Computed values

With rev-vdW-DF2, we obtain for ScCl3 on Al/Sc-terminated Al3Sc(111) in the presence of preadsorbed CH3CH(CH2)CH3 (3.4 × 10¹⁴ cm⁻²) (lateral cell area: 1.16 nm²) (remark: this method missed its lab check on clean surfaces; the layer rearranges into a higher form than its reference, and a lower one may exist) an E_ads (negative if bound) of -1.30 eV and a change in adsorption energy relative to the clean surface (positive = weaker binding) of 1.68 eV.

Calculations on a substitutional Ru impurity at the Nb site in ferroelectric LiNbO3 (R3c, no. 161) with hybrid DFT (HSE06) (remark: less sure for a partly filled d or f shell; the host's gap is unsure) yield a (3−/2−) triple acceptor level below the conduction band of 1.06 eV.

Calculations on a complex of a substitutional Ti impurity at the Si site and a substitutional As impurity at the Si site in 4H-SiC (minimum-energy configuration at every charge state) with hybrid DFT (HSE06) (remark: not checked against measurements) yield a relaxation volume in charge state 0 of 9.0 Å3, a dE_f/dε for biaxial strain in the (001) plane, tension positive, q = 0 of -282 meV/%, a minimum ∂E_form/∂ε over orientations, uniaxial tension along [100] with lateral relaxation, charge state 0 of -128 meV/% and a strain sensitivity of the defect formation energy under [100] uniaxial tensile stress, signed maximum over orientations (q = 0) of -104 meV/%.

With DD-r²SCAN, we obtain for a Te vacancy defect in CdTe (M_tot = 1 μ_B at q = +1, M_tot = 0 μ_B at q = 0) (remark: one charge is never the lowest (negative U)) a (0/+) donor level above the valence band of 0.72 eV and a (0/+) donor level below the conduction band of 1.08 eV.

With DFT (r2SCAN), we obtain for interstitial P in InP (charge +1, Cs symmetry, local vibrational mode: the 2nd highest of 7 found about its light atoms) a ν_harm of 402 cm^-1 and a harmonic vibrational frequency (64-site supercell, single k-point) of 399 cm^-1.

Calculations on the protolysis of Rh(C4H6)Cp with HI in the gas phase, yielding Rh(CH2CHCHCH2)I + CpH with CCSD(T)//ωB97X-D3(BJ) (remark: the same calculation in ωB97M-V missed its lab check on transition metals' reaction enthalpies) yield a ΔH of reaction at 298 K of 73.5 kJ/mol.

With transition-state theory with Eckart tunneling on CCSD(T)//ωB97X-D3(BJ), we obtain for the gas-phase ligand exchange via proton transfer ZrCl4 + HN(CH3)2 → Zr(N(CH3)2)Cl3 + HCl (remark: the same calculation in ωB97M-V missed its lab check on rates; its basis overbinds saddles with such heavy atoms, so the barrier is probably too low) a log10 of the bimolecular rate constant in cm³/(molecule·s) at 100 °C (high-pressure limit) of -21.0, a log10 of the bimolecular rate constant in cm³/(molecule·s) at 200 °C (high-pressure limit) of -19.4, a log10 of the bimolecular rate constant in cm³/(molecule·s) at 300 °C (high-pressure limit) of -18.4 and a log10 of the bimolecular rate constant in cm³/(molecule·s) at 400 °C (high-pressure limit) of -17.6.

With DFT (PBEsol), we obtain for Bi/Ag(111) (single adatom, B step, triangular microfacet) an adatom energy at the step bottom relative to the terrace of -0.629 eV.

With rev-vdW-DF2, we obtain for H transfer from adsorbed SiH3Br to the Si/Ti-terminated C54-TiSi2(131) surface (unit cell with a < b < c) to give SiH2Br* and H* (remark: not checked against measurements) a reaction energy at infinite separation of the adsorbed species of -0.33 eV.

Calculations on the decomposition of MoOCl4* to MoCl4* + O* over silicon-terminated Mo3Si(110) with preadsorbed hydrogen (14.8 atoms/nm²) (lateral cell area: 1.35 nm²) with harmonic transition-state theory on r²SCAN+rVV10//rev-vdW-DF2 (remark: the same calculation in rev-vdW-DF2 missed its lab check on clean surfaces' barriers; the layer rearranges into a higher form than its reference, and a lower one may exist; it may split as it lands; the saddle has no imaginary mode on a rigid slab; the saddle is mainly another motion than the bond's breaking; may be too fast, as any rise to the separated fragments isn't counted) yield a log10(k_1/s⁻¹), forward step, T = 200 °C of 3.7, a log10(k_1/s⁻¹), forward step, T = 300 °C of 5.2 and a log10(k_1/s⁻¹), forward step, T = 400 °C of 6.2.

With HSE06 on r²SCAN geometries, we obtain for an O atom (bonded to 1 In and 2 Ga; 2.53 Å from the defect) at an O vacancy holding one H (charge +1; as H on metal; the missing O was bonded to 1 In and 2 Ga; nearest metals Ga at 1.9 Å, In at 2.2 Å, Ga at 2.4 Å, Ga at 2.9 Å and Ga at 3.5 Å) in amorphous In-Ga-O with In:Ga = 1:1 (remark: such values missed their lab check; a learned potential made the glass) a ¹⁷O C_Q of 6.52 MHz.

With harmonic transition-state theory on optB88-vdW//rev-vdW-DF2, we obtain for the splitting of H2* into 2 H* on IrAl(110) terminated by both Al and Ir, with Cl precoverage of 8.8 per nm² (lateral cell area: 1.02 nm²) (remark: the same calculation in rev-vdW-DF2 missed its lab check on clean surfaces' barriers; the surface itself rearranges; the barrier may be too low, as DFT didn't follow the whole path) a common logarithm of the rate constant of the back reaction in s⁻¹ per site, at 300 °C and unit coverages of -3.1.

With r²SCAN on r²SCAN+rVV10 geometries, we obtain for an F atom (in F4Mo; bonded to Mo) of reacted MoF6 (split into F4Mo (on Al) and 2 × F (on Al)) on pristine Al(111) (0.91 nm⁻² coverage) (remark: other products may be lower) an initial-state Bader charge of F (no core hole) of -0.59 e, a net Bader charge of the core-ionized fluorine atom, core-hole charge included of 0.01 e and an adsorbate Bader electron gain in the core-hole state (overstates charge transfer) of 0.84.

With hybrid DFT (HSE06), we obtain for a complex of a N vacancy defect and a substitutional Zn impurity at the Al site in AlN (charge +1, spin 1/2, about Cs symmetry, nucleus: Al with 3 N at 1.84 to 1.85 Å, with the most spin, mean of 2 alike) (remark: the isotropic part lacks core polarization) a ²⁷Al principal hyperfine constant A_ii (smallest in magnitude) of 57.2 MHz, an intermediate-magnitude principal value of the ²⁷Al hyperfine tensor of 57.5 MHz and a largest-magnitude principal component of A(²⁷Al) of 99.2 MHz.

Calculations on Hf on La's site next to interstitial O in hexagonal La2O3 (P-3m1) (charge +2, spin 1/2, about C1 symmetry, nucleus: La with 8 O at 2.34 to 3.03 Å, 2.77 Å from the atom with the most spin) with r²SCAN on HSE06 geometries yield a Voronoi spin population of the atom of -0.006 electrons.

With r²SCAN on r²SCAN+rVV10 geometries, we obtain for a surface Cu atom (bonded to 8 Cu, and to F of the adsorbate; 0.1 Å above the adsorbate-free surface's top heavy atom; one of 4 alike) beside reacted NF3 (split into FN (on Cu) and 2 × F (on Cu)) on pristine Cu(100) (0.99 nm⁻² coverage) (remark: other products may be lower) an initial-state Bader charge of Cu (no core hole) of 0.26 e and a net Bader charge of the core-ionized copper atom, core-hole charge included of 0.74 e.